Simulation summary

r2SCAN meta-GGA run on rhombohedral Hf4CN3 [R-3m] finished: theoretical density = 13.47 g cm⁻³, energy above the lowest-energy combination of other phases = 21 meV per atom, E_coh = 7.65 eV/atom, N(EF) = 0.26 per eV per atom
HSE06 hybrid DFT run on K2Te2Se [Immm] finished: calculated lowest direct bandgap = 1.40 eV
r2SCAN+rVV10 run on orthorhombic Na2Si2O5 (disodium disilicate) [Ccc2] finished: min. optical phonon freq. (Γ point) = 90 cm^-1, highest Γ-point phonon frequency including LO–TO splitting = 1247 cm^-1
r2SCAN+rVV10 run on monoclinic ordered LiBr0.5Cl0.5O2 [Cm] finished: net spin moment = 0.00 μB/atom